DFT results

With DFT (r2SCAN), we obtain for Zn₂Mg₂HgSTe₄ (P1, no. 1) a ρ of 5.191 g/cc, an average nearest-neighbor distance of 2.562 Å, a unit-cell parameter a of 7.556 Å, a b-axis length of 7.586 Å, a c-axis lattice parameter of 11.55 Å and a mean distance between the magnesium site and the 4 closest atoms of 2.691 Å.

With DFT (r2SCAN), we obtain for TiCu₂Sr₂Se₅ (C2/m, no. 12) a ρ of 5.394 g/cc, an average nearest-neighbor distance of 2.549 Å, a unit-cell parameter a of 13.42 Å, a b-axis length of 3.991 Å, a c-axis lattice parameter of 9.538 Å and a ∠(a, c) of the conventional cell of 116.1 deg.

With DFT (r2SCAN), we obtain for Ga₂Li₂YCa (P-3m1, no. 164) a ρ of 3.476 g/cc, an average nearest-neighbor distance of 2.866 Å, a unit-cell parameter a of 4.662 Å, a c-axis lattice parameter of 7.164 Å and a mean distance between the gallium site and the 3 closest atoms of 2.694 Å.

With DFT-PBEsol, we obtain for GaFeVC (P6₃mc, no. 186) a ρ of 7.074 g/cc, an average nearest-neighbor distance of 2.105 Å, a unit-cell parameter a of 2.901 Å, a c-axis lattice parameter of 12.14 Å and a mean distance between the iron site and the 3 closest atoms of 1.922 Å.

With DFT-PBEsol, we obtain for RhCd3Cu4 (I4/mmm) a ρ of 9.902 g/cc, an average nearest-neighbor distance of 2.667 Å, a unit-cell parameter a of 3.976 Å and a c-axis lattice parameter of 14.73 Å.

With DFT (r2SCAN), we obtain for Ti₄Nb₃Ge₄ (Immm, no. 71) a ρ of 6.821 g/cc, an average nearest-neighbor distance of 2.584 Å, a unit-cell parameter a of 3.413 Å, a b-axis length of 7.569 Å, a c-axis lattice parameter of 14.34 Å and a mean distance between the titanium site and the 10 closest atoms of 2.846 Å.

Calculations on ZrSnS₃Te (P3m1, no. 156) with r2SCAN+rVV10 yield a ρ of 4.742 g/cc, an average nearest-neighbor distance of 2.643 Å, a unit-cell parameter a of 3.766 Å, a c-axis lattice parameter of 12.37 Å and a mean distance between the zirconium site and the 6 closest atoms of 2.588 Å.

Calculations on Al₆Rh₂Nb (Fmmm, no. 69) with DFT-PBEsol yield a ρ of 5.778 g/cc, an average nearest-neighbor distance of 2.587 Å, a unit-cell parameter a of 4.488 Å, a b-axis length of 8.700 Å, a c-axis lattice parameter of 13.56 Å and a mean distance between the rhodium site and the 14 closest atoms of 2.836 Å.